Computed values

Crystal, Space group, Case, Method, Remark, Result
Mo(110)/a-SiO2/Mo(110) (+1.8 O/nm²), -, "N on O's site (1.5 Å outside the electrode's outer plane; nearest its centre are N at 0.0 Å, Si at 1.7 Å and Mo at 2.1 Å) in a stack", PBEsol on r2SCAN geometries, "atoms' shifts narrowly missed their lab check; one small model of the interface; the stack has a lower, rebuilt form", "initial-state O 1s binding energy shift due to the defect, for a single atom 3.0 Å from the defect centre -0.11 eV; initial-state Si 2p binding energy shift due to the defect, for a single atom 3.2 Å from the defect centre -0.08 eV; initial-state Mo 3d binding energy shift due to the defect, for a single atom 3.4 Å from the defect centre 0.00 eV; initial-state Si 2p binding energy shift due to the defect, for a single atom 3.6 Å from the defect centre -0.10 eV; initial-state Mo 3d binding energy shift due to the defect, for a single atom 3.6 Å from the defect centre 0.03 eV; initial-state O 1s binding energy shift due to the defect, for a single atom 3.7 Å from the defect centre -0.14 eV"
low-cristobalite SiO2(101) with 4.9 single silanol groups per square nanometre, -, "reaction O-CrO2Cl* + H2O → O-CrO2(OH)* + HCl (co-reactant's ligand exchange; following O-H* + CrO2Cl2 → O-CrO2Cl* + HCl; the grafted Cr is bonded to one O of the surface), 1.63 nm² surface cell", transition-state theory on rev-vdW-DF2//r2SCAN+rVV10, r2SCAN+rVV10 missed its lab check on barriers; the products lie above the transition state, "log10 of the surface reaction rate constant in s⁻¹, starting from the adsorbed state, at 300 °C 5.8; log10 of the surface reaction rate constant in s⁻¹, starting from the adsorbed state, at 400 °C 6.9"
a-HfO2 (6.7 F/nm²), -, "surface Hf atom (bonded to 5 O and F, and to C of the adsorbate; 3.3 Å below the adsorbate-free surface's top heavy atom) beside intact adsorbed AlEt3, coverage 0.84 × 10¹⁴ cm⁻²", r2SCAN ΔSCF on r2SCAN+rVV10 geometries, "its lab check passed, but had no case like this; one small patch, and a learned potential made the glass; the surface is metastable, as it has a lower form; less sure for a transition metal in a compound", hafnium 4f7/2 core-electron binding energy shift (ΔCEBE) from the same level in the substrate 0.72 eV; initial-state Hf 4f7/2 chemical shift referenced to the substrate signal 0.85 eV; ΔBE_final(Hf 4f7/2) vs. substrate peak -0.13 eV
ordered Hf0.5Zr0.5O2, Pc, "aluminum–gallium defect pair (Al_{Hf}–Ga_{Hf}), polar orthorhombic phase, Hf and Zr in alternate (001) planes, charge -2, atom: Al with 6 O at 1.86 to 2.16 Å, part of the defect", PBEsol ΔSCF on r2SCAN geometries, "such values missed their lab check, which had only other elements", Al 2p core-level shift with respect to Al_Hf in the -1 charge state -0.49 eV
gas-phase dissociative ionization e⁻ + LaEt2(NH2) → LaEt(NH2) + C2H5⁺ + 2 e⁻, -, -, B2GP-PLYP-D3(BJ)//ωB97X-D3(BJ), not checked against measurements, thermochemical reaction threshold ΔE(0 K) 10.65 eV
surface reaction CH3CH2OH_ads → CH3CH2O_ads + H_ads on Mo(110) with 2.9 × 10¹⁴ cm⁻² of preadsorbed (CH3)3CN, -, surface cell area 1.75 nm², harmonic transition-state theory on RPBE//rev-vdW-DF2, -, "log10 k_b (s⁻¹ per site, unit coverages) at 300 °C -1.1"
ordered In0.5Al0.5P, P-4m2, molybdenum-on-indium substitution, r2SCAN, this charge state isn't settled, "distance between Mo and its nearest neighbor P in the 0 charge state 2.43 Å; Δr(Mo) from the lattice site, q = 0 0.03 Å; distance between Mo and its nearest neighbor P in the -1 charge state 2.37 Å; Δr(Mo) from the lattice site, q = -1 0.01 Å"
the reaction Al(CH3)2Cl* → Al(CH3)2* + Cl* on Al-terminated γ-TiAl(110) precovered with 6.6 I per nm², -, 1.37 nm² cell, RPBE//rev-vdW-DF2, "the surface itself rearranges; the layer rearranges into a higher form than its reference, and a lower one may exist; an adsorbed state may be short-lived; may include a further rebuilding of the surface; the reactant is unbound in this method, so this means little", activation barrier relative to the adsorbed reactant 0.66 eV
amorphous Ga-Zn oxide (Ga:Zn = 1:1), -, "O atom (bonded to 1 Ga and 2 Zn; to 2 Ga and 1 Zn without the defect; 3.11 Å from the defect) at an O vacancy (charge +2; the missing O was bonded to 1 Ga and 2 Zn; nearest metals Zn at 2.5 Å, Zn at 2.5 Å, Ga at 2.8 Å, Ga at 3.1 Å and Ga at 3.4 Å)", r2SCAN, "not checked against measurements; a learned potential made the glass; includes a lasting rearrangement of the glass; without the cell's charged background, about 0.2 eV higher per unit of positive charge; with the core hole its sign may differ", initial-state ΔBE(O 1s) vs. the O mean in the defect-free film -0.14 eV; change in the atom's initial-state O 1s binding energy on introducing the defect -0.27 eV
W, Im-3m, "Hf on W's site at the 1/2⟨111⟩ screw dislocation, Burgers vector 1/2⟨111⟩, line along ⟨111⟩, one defect per 8.2 Å of line", PBEsol, -, d_NN(Hf) at the dislocation core 2.72 Å; net charge of Hf at the dislocation core from Löwdin population analysis -0.13 e; core-centre distance of the minimum-energy site 1.5 Å; excess Voronoi volume of its most stable site in the clean dislocation core 3.4 %
substitutional Bi on the Ti site in amorphous Ti42Si8N50, -, "mean across local environments, one per site", PBEsol on r2SCAN geometries, not checked against measurements; a learned potential made the glass; some hops differ from the host atom's; some hops don't start from their lowest state; only 2 sites gave a value; sites were chosen for an easy hop of the host's atom, "dopant–vacancy pair binding energy, adjacent Ti vacancy, positive if attractive 0.68 eV; ΔE_a vs Ti self-diffusion, vacancy hop (barrier difference − binding) -1.46 eV"
a-InGaO (In:Ga = 1:1), -, "O atom (bonded to 1 In and 2 Ga; 2.82 Å from the defect) at an O vacancy (charge 0; the missing O was bonded to 1 In and 2 Ga; nearest metals Ga at 1.5 Å, In at 1.6 Å, Ga at 2.6 Å, Ga at 3.3 Å and In at 3.4 Å)", r2SCAN, not checked against measurements; a learned potential made the glass; with the core hole its sign may differ, initial-state ΔBE(O 1s) vs. the O mean in the defect-free film 0.02 eV; change in the atom's initial-state O 1s binding energy on introducing the defect -0.12 eV
4H-SiC, -, "magnesium–oxygen defect pair (Mg_{Si}–O_{C}), 4H polytype, charge -1, spin 1/2, on the hexagonal site of C and the quasi-cubic site of Si, about Cs symmetry, nucleus: Mg with 1 O at 2.05 Å and 3 C at 2.07 to 2.10 Å, part of the defect, 3.42 Å from the atom with the most spin", r2SCAN on HSE06 geometries, the isotropic part lacks core polarization, isotropic part of the ²⁵Mg hyperfine tensor -0.74 MHz; ²⁵Mg axial hyperfine parameter b (A∥ = a + 2b) -0.08 MHz
a-InZnO (In:Zn = 5:1), -, "In atom (bonded to 6 O; 2.43 Å from the defect) at an O vacancy holding two H (charge +2; as one H on metal and a hydroxyl; the missing O was bonded to 3 In; nearest metals In at 2.0 Å, In at 2.3 Å, In at 2.7 Å, Zn at 2.8 Å and In at 3.5 Å)", r2SCAN, "not checked against measurements; a learned potential made the glass; without the cell's charged background, about 0.2 eV higher per unit of positive charge; with the core hole its sign may differ", initial-state ΔBE(In 1s) vs. the In mean in the defect-free film -0.19 eV; change in the atom's initial-state In 1s binding energy on introducing the defect 0.06 eV
the reaction SiH3N(CH3)2* → N(CH3)2* + SiH3* on Si-terminated NbSi2(10-12) precovered with 9.1 Cl per nm², -, 1.53 nm² cell, rev-vdW-DF2, "the layer has a lower arrangement that the search missed; the surface itself rearranges; the layer rearranges into a higher form than its reference, and a lower one may exist; the search may have missed a lower arrangement of the layer; may include a further rebuilding of the surface", "transition-state N–Si bond length for the bond being broken 2.69 Å; absolute value of the transition-state imaginary frequency, frozen slab 110 1/cm; q_Bader(ads) at the TS -0.92 e; zero-point vibrational energy correction to the forward reaction barrier -0.05 eV"
wurtzite AlN, -, "yttrium–vacancy defect pair (Y_{Al}–V_{Al}), charge -1, spin 1, about Cs symmetry, nucleus: Al with 4 N at 1.87 to 1.89 Å, 1.88 Å from the atom with the most spin, mean of 2 alike", PBEsol on HSE06 geometries, the isotropic part lacks core polarization, a_iso(²⁷Al) -9.04 MHz; ²⁷Al dipolar hyperfine coupling b (A_∥ = a_iso + 2b) 0.65 MHz
bare Ru(0001), -, "band of the antisymmetric C-H stretch of CH3 bonded to N (2 modes per cell) at the reacting site before the step NMe2* → MeN=CH2* + H* (earlier: NMe2 is adsorbed alone), 1.0 nm² cell", PBEsol, -, mean internuclear distance r of the bonds taking part in the stretch 1.108 Å
transition state in the aqueous cleavage of the Zr-N bond of Zr(OH)3-NHZr(OH)3 (a cluster model of the oxidised surface of a nitride of Zr) by acid hydrolysis with H3O⁺, -, "3 further explicit waters, etchant at 1 mol/L, hydrolysis; at this point: Zr-N breaks", B3LYP-D4/C-PCM, -, Zr(central)–N(leaving) bond length 3.515 Å; imaginary-mode frequency ν_i (magnitude) 83 1/cm
beta-Si3N4, P63/m, "Ge on Si's site next to Hf on Si's site, charge -1, spin 1/2, about C1 symmetry, nucleus: Si with 4 N at 1.68 to 1.78 Å, 2.89 Å from the atom with the most spin, the higher in isotropic coupling's size of 2 such", HSE06, this charge is never the stable one, net unpaired spin inside the atomic Voronoi polyhedron 0.111 electrons; p-orbital spin population in the atom's PAW sphere 0.015 electrons; atomic d spin population ρ_d (PAW sphere) 0.020 electrons
the reaction RhCl(CO)* → RhCl* + CO* on Rh(100), -, -, r2SCAN+rVV10//rev-vdW-DF2, the same calculation in rev-vdW-DF2 missed its lab check, activation barrier relative to the adsorbed reactant 0.36 eV
migration of the P atom deeper into C54-type TiSi2 at its Si-terminated (111) surface, -, "a < b < c setting, P coverage 1.5 nm⁻², inward, lowest-energy surface site → lowest-energy site ≤ 2.15 Å deep", r2SCAN+rVV10 + harmonic transition-state theory on rescaled rev-vdW-DF2 geometries and vibrations, not checked against measurements; the clean surface is partly reconstructed; the saddle leads to a state with a displaced host atom, log10 of the rate coefficient in 1/s at 200 °C -19.6; log10 of the rate coefficient in 1/s at 300 °C -14.0; log10 of the rate coefficient in 1/s at 400 °C -10.1
a-InZnO (In:Zn = 1:5), -, "O atom (bonded to 2 In and 2 Zn; 2.62 Å from the defect) at interstitial H (charge +1; as a hydroxyl; nearest metals Zn at 2.4 Å, Zn at 2.5 Å, Zn at 2.5 Å, Zn at 2.6 Å and In at 2.7 Å)", LAK on r2SCAN geometries, such values missed their lab check; a learned potential made the glass, electric quadrupole coupling constant C_Q of the O-17 nucleus 2.83 MHz
Rh atom inserted into amorphous ZrO2, -, "charge -1 e, most stable site in each amorphous cell, cell-averaged", r2SCAN, this method missed its lab check; a learned potential made the glass, shortest interatomic distance from Rh 2.06 Å
rhombohedral LaAlO3, R-3c, "Mg on Al's site, net spin 3 μB at charge +2 and 2 μB at charge +1", HISS, such values missed their lab check, vertical photoluminescence energy for electron capture at charge +2 4.11 eV; vertical absorption energy for exciting a valence band electron to the defect at charge +2 2.04 eV